Calculated properties

r²SCAN predicts that an interstitial H atom adjacent to Hf-site Ti in HfSiO$_4$ (I4$_1$/amd, tetragonal) (charge +1) has a QTAIM charge of a single O atom 1.3 Å away from the defect centre of -1.46 e, a QTAIM charge of a single O atom 1.8 Å away from the defect centre of -1.45 e, a QTAIM charge of a single O atom 1.9 Å away from the defect centre of -1.45 e, a QTAIM charge of a single O atom 2.2 Å away from the defect centre of -1.46 e, a QTAIM charge of a single O atom 2.5 Å away from the defect centre of -1.44 e and a QTAIM charge of a single O atom 2.8 Å away from the defect centre of -1.42 e.
B3LYP-D4/C-PCM gives the first transition state in the aqueous cleavage of the Ga-N bond of Ga(OH)F(H2O)-NHGa(OH)2(H2O) (a cluster model of GaN) by H2O2 (keeping its O-O bond) (3 further explicit waters, etchant at 1 mol/L, a path on which the metal first binds the new group; at this point: Ga-O forms and H transfer) a d(Ga–N) for the bond to the leaving group of 1.975 Å, an abs(ν$_{imag}$) of 78 cm-1, a gallium–oxygen separation along the forming bond of 2.188 Å and an angle between the incoming and leaving groups at the reaction center of 89 degrees.
HISS predicts that H_O in a-InTiO (In:Ti = 5:1) (mean over sites, Fermi level at the conduction band minimum, against ½O2 and ½H2) (remark: a learned potential made the glass; not checked against measurements; single trapped electrons weren't searched, and may be lower in hybrids) has a formation energy in charge state +1 of 3.62 eV.
r2SCAN+rVV10 predicts that the etch step *GaF + *NH + HCl(g) → *GaF-Cl + *NH-H (HCl splitting its H-Cl bond over GaF and NH) on GaN(10-10) with each surface Ga terminated by one F and each surface N by one H (0.99 nm² cell) (remark: charges from the smooth valence density) has a net Bader charge on the atoms originating from the gas at the transition state of -0.10 e and a sum of the Bader charges of the atoms from the gas phase (products adsorbed) of -0.09 e.